{"compound": "HfO2", "space_group": "Pca21", "system": "In on Hf's site, charge 0, spin 1/2, about C1 symmetry, nucleus: O with 2 Hf at 2.04 to 2.14 Å, 1 O at 2.32 Å and 1 In at 2.47 Å, with the most spin", "method": "HSE06 hybrid DFT", "remark": "a lower, rearranged state exists; the electron may be partly the host's own", "isotropic ¹⁷O hyperfine coupling a [MHz]": -43.3, "axial ¹⁷O hyperfine coupling b (A∥ = a + 2b) [MHz]": -85.4, "quadrupole coupling eQVzz/h of ¹⁷O [MHz]": -9.59, "field-gradient asymmetry η": 0.31, "net spin on the atom (in its Voronoi cell) [electrons]": 0.538, "net s spin on the atom (in its PAW sphere) [electrons]": 0.009}
{"compound": "α-Al2O3", "space_group": "R-3c", "system": "C on Al's site next to a vacancy of Al, charge +2, spin 2, about C1 symmetry, nucleus: O with 4 Al at 1.87 to 2.00 Å, 9.22 Å from the atom with the most spin", "method": "PBEsol on HSE06 geometries", "remark": "the ground state is unsure", "isotropic ¹⁷O hyperfine coupling a [MHz]": -4.67, "axial ¹⁷O hyperfine coupling b (A∥ = a + 2b) [MHz]": -6.34, "quadrupole coupling eQVzz/h of ¹⁷O [MHz]": 3.01, "net spin on the atom (in its Voronoi cell) [electrons]": 0.160}
{"compound": "m-ZrO2", "system": "Pb_Zr, charge +1, spin 1/2, about C1 symmetry, nucleus: O with 1 Pb at 2.09 Å and 2 Zr at 2.09 to 2.14 Å, 2.73 Å from the atom with the most spin", "method": "HSE06 hybrid DFT", "isotropic ¹⁷O hyperfine coupling a [MHz]": -2.90, "axial ¹⁷O hyperfine coupling b (A∥ = a + 2b) [MHz]": -4.64, "quadrupole coupling eQVzz/h of ¹⁷O [MHz]": -5.25, "field-gradient asymmetry η": 0.44, "net spin on the atom (in its Voronoi cell) [electrons]": 0.025, "net s spin on the atom (in its PAW sphere) [electrons]": 0.001}
{"compound": "anatase (TiO2)", "system": "Co_Ti, charge +2, spin 3/2, about C1 symmetry, nucleus: O with 3 Ti at 1.91 to 2.00 Å, 4.19 Å from the atom with the most spin", "method": "HSE06 hybrid DFT", "remark": "a lower, rearranged state exists", "isotropic ¹⁷O hyperfine coupling a [MHz]": -2.15, "axial ¹⁷O hyperfine coupling b (A∥ = a + 2b) [MHz]": -1.74, "quadrupole coupling eQVzz/h of ¹⁷O [MHz]": -1.18, "field-gradient asymmetry η": 0.78, "net spin on the atom (in its Voronoi cell) [electrons]": 0.028, "net s spin on the atom (in its PAW sphere) [electrons]": 0.001}
{"compound": "ordered Hf0.5Zr0.5O2", "space_group": "Pc, #7", "system": "nearest-neighbor W_Hf–v_O pair, polar orthorhombic phase, Hf and Zr in alternate (001) planes, charge +1, spin 1/2, on the O site with 2 Hf and 2 Zr at a mean 2.19 Å, about C1 symmetry, nucleus: O with 1 W at 1.94 Å, 1 Hf at 2.19 Å and 1 Zr at 2.21 Å, 1.94 Å from the atom with the most spin", "method": "DD-PBE0 on HSE06 geometries", "isotropic ¹⁷O hyperfine coupling a [MHz]": -0.06, "axial ¹⁷O hyperfine coupling b (A∥ = a + 2b) [MHz]": -7.34, "quadrupole coupling eQVzz/h of ¹⁷O [MHz]": 3.00, "net spin on the atom (in its Voronoi cell) [electrons]": 0.053}
{"compound": "α-quartz SiO2", "system": "nearest-neighbor Ga_Si–Ga_Si pair, charge -1, spin 1/2, about C1 symmetry, nucleus: O with 1 Si at 1.58 Å and 1 Ga at 1.78 Å, 2.91 Å from the atom with the most spin", "method": "DD-PBE0 on HSE06 geometries", "isotropic ¹⁷O hyperfine coupling a [MHz]": -1.88, "axial ¹⁷O hyperfine coupling b (A∥ = a + 2b) [MHz]": -3.08, "quadrupole coupling eQVzz/h of ¹⁷O [MHz]": -5.17, "net spin on the atom (in its Voronoi cell) [electrons]": 0.014}
{"compound": "HfSiO4", "space_group": "I41/amd, #141", "system": "nearest-neighbor N_O–N_O pair, charge +1, spin 1/2, about C1 symmetry, nucleus: O with 1 Si at 1.61 Å and 2 Hf at 2.13 to 2.30 Å, 2.83 Å from the atom with the most spin", "method": "DD-PBE0 on HSE06 geometries", "remark": "a lower, rearranged state exists", "isotropic ¹⁷O hyperfine coupling a [MHz]": -3.25, "axial ¹⁷O hyperfine coupling b (A∥ = a + 2b) [MHz]": -2.66, "net spin on the atom (in its Voronoi cell) [electrons]": 0.014}
{"compound": "wurtzite ZnO", "system": "nearest-neighbor Li_Zn–v_Zn pair, charge -1, spin 1, about C1 symmetry, nucleus: O with 3 Zn at 2.00 to 2.02 Å, 3.68 Å from the atom with the most spin", "method": "r2SCAN on HSE06 geometries", "remark": "in a test radical the isotropic part was over 25% off the all-electron value", "isotropic ¹⁷O hyperfine coupling a [MHz]": -33.1, "axial ¹⁷O hyperfine coupling b (A∥ = a + 2b) [MHz]": -40.0}
{"compound": "hexagonal GeO2", "system": "nearest-neighbor Al_Ge–P_Ge pair, charge +1, spin 1/2, about C1 symmetry, nucleus: O with 1 Al at 1.71 Å and 1 Ge at 1.73 Å, 2.7 Å from the atom with the most spin", "method": "HSE06 hybrid DFT", "remark": "HSE06, which gave the structure, may spread the hole too far", "isotropic ¹⁷O hyperfine coupling a [MHz]": -14.0, "axial ¹⁷O hyperfine coupling b (A∥ = a + 2b) [MHz]": -18.4, "quadrupole coupling eQVzz/h of ¹⁷O [MHz]": -5.36, "field-gradient asymmetry η": 0.22, "net spin on the atom (in its Voronoi cell) [electrons]": 0.109, "net s spin on the atom (in its PAW sphere) [electrons]": 0.003}
{"compound": "β-Ga2O3", "system": "Te_O, charge +1, spin 1/2, on the O site with 3 Ga at a mean 1.91 Å, about Cs symmetry, nucleus: O with 3 Ga at 1.85 to 1.94 Å, 3.26 Å from the atom with the most spin, mean of 2 alike", "method": "HSE06 hybrid DFT", "remark": "this charge is never the stable one", "isotropic ¹⁷O hyperfine coupling a [MHz]": -17.4, "axial ¹⁷O hyperfine coupling b (A∥ = a + 2b) [MHz]": -4.26, "quadrupole coupling eQVzz/h of ¹⁷O [MHz]": 6.77, "field-gradient asymmetry η": 0.05, "net spin on the atom (in its Voronoi cell) [electrons]": 0.031, "net s spin on the atom (in its PAW sphere) [electrons]": 0.002}
{"compound": "cubic Y2O3", "space_group": "Ia-3", "system": "F on O's site next to Ge on Y's site, charge -1, spin 1/2, on the Y site with 6 O at a mean 2.28 Å, about C1 symmetry, nucleus: O with 3 Y at 2.18 to 2.20 Å, 3.18 Å from the atom with the most spin", "method": "PBEsol on HSE06 geometries", "isotropic ¹⁷O hyperfine coupling a [MHz]": -9.55, "axial ¹⁷O hyperfine coupling b (A∥ = a + 2b) [MHz]": -2.55, "quadrupole coupling eQVzz/h of ¹⁷O [MHz]": 0.75, "net spin on the atom (in its Voronoi cell) [electrons]": 0.026}